{"formula": "GaCd2CuS4", "sg": "P2, monoclinic", "case": "indium-on-cadmium substitution (InCd)", "xc": "the study of a defect (r²SCAN, against HSE06's band edges)", "mid-gap defect formation energy in the most favourable chemical-potential limit [eV]": -0.36}
{"formula": "SrO3", "sg": "Aea2, orthorhombic", "case": "rubidium-on-strontium substitution (RbSr)", "xc": "the study of a defect (r²SCAN, against HSE06's band edges, with one trapped carrier's self-interaction removed)", "mid-gap defect formation energy in the most favourable chemical-potential limit [eV]": -0.17}
{"formula": "BeSiAs2", "sg": "Pna21", "case": "interstitial H", "xc": "the study of a defect (r²SCAN, against HSE06's band edges)", "mid-gap defect formation energy in the most favourable chemical-potential limit [eV]": 2.03}
{"formula": "Sc2CF2", "sg": "P-3m1, trigonal", "case": "hydrogen interstitial (H(i))", "xc": "the study of a defect (r²SCAN+rVV10, against HSE06's band edges)", "mid-gap defect formation energy in the most favourable chemical-potential limit [eV]": 0.86}
{"formula": "ordered Mg0.5Cd0.5SnAs2", "sg": "I-4, tetragonal", "case": "hydrogen interstitial (H(i))", "xc": "the study of a defect (r²SCAN+rVV10, against HSE06's band edges)", "mid-gap defect formation energy in the most favourable chemical-potential limit [eV]": 1.29}
{"formula": "InAl7Sb8", "sg": "C2", "case": "interstitial H", "xc": "the study of a defect (r²SCAN+rVV10, against HSE06's band edges)", "mid-gap defect formation energy in the most favourable chemical-potential limit [eV]": 1.63}
{"formula": "C4N5S3", "sg": "P21/c", "case": "interstitial H", "xc": "the study of a defect (r²SCAN+rVV10, against HSE06's band edges)", "mid-gap defect formation energy in the most favourable chemical-potential limit [eV]": 0.23}
{"formula": "GaAlN2", "sg": "I-42d", "case": "interstitial Na", "xc": "the study of a defect (r²SCAN, against HSE06's band edges)", "mid-gap defect formation energy in the most favourable chemical-potential limit [eV]": 4.80, "formation energy of interstitial Na at mid-gap, referenced to elemental Na [eV]": 4.66}
{"formula": "Al4Mg3O9", "sg": "P-1, triclinic", "case": "copper interstitial (Cu(i))", "xc": "the study of a defect (r²SCAN, against HSE06's band edges, with one trapped carrier's self-interaction removed)", "mid-gap defect formation energy in the most favourable chemical-potential limit [eV]": 3.13, "formation energy of interstitial Cu at mid-gap, referenced to elemental Cu [eV]": 3.13}
{"formula": "BeHgTe2", "sg": "I-42d, tetragonal", "case": "hydrogen interstitial (H(i))", "xc": "the study of a defect (r²SCAN+rVV10, against HSE06's band edges)", "mid-gap defect formation energy in the most favourable chemical-potential limit [eV]": 1.44}
{"formula": "gallium tantalate", "sg": "Pbcn, orthorhombic", "case": "fluorine interstitial (F(i))", "xc": "the study of a defect (r²SCAN, against HSE06's band edges)", "mid-gap defect formation energy in the most favourable chemical-potential limit [eV]": 3.74, "formation energy of interstitial F at mid-gap, referenced to elemental F [eV]": 0.86}
{"formula": "ordered Hg0.25Cd0.75Se", "sg": "P-43m, cubic", "case": "arsenic-on-selenium substitution (AsSe)", "xc": "the study of a defect (r²SCAN+rVV10, against HSE06's band edges, with one trapped carrier's self-interaction removed)", "mid-gap defect formation energy in the most favourable chemical-potential limit [eV]": 1.41}
{"formula": "indium monoselenide", "sg": "Pnnm, orthorhombic", "case": "hydrogen interstitial (H(i))", "xc": "the study of a defect (r²SCAN+rVV10, against HSE06's band edges)", "mid-gap defect formation energy in the most favourable chemical-potential limit [eV]": 1.46}
{"formula": "chalcopyrite lithium indium telluride", "case": "hydrogen interstitial (H(i))", "xc": "the study of a defect (r²SCAN+rVV10, against HSE06's band edges)", "mid-gap defect formation energy in the most favourable chemical-potential limit [eV]": 1.92}
{"formula": "Al2KPSe2", "sg": "P-4m2, tetragonal", "case": "silicon-on-phosphorus substitution (SiP)", "xc": "the study of a defect (r²SCAN, against HSE06's band edges)", "mid-gap defect formation energy in the most favourable chemical-potential limit [eV]": 0.98}
{"formula": "KTlSe2", "sg": "I4/mcm", "case": "As on Se's site", "xc": "the study of a defect (r²SCAN, against HSE06's band edges)", "mid-gap defect formation energy in the most favourable chemical-potential limit [eV]": 2.06}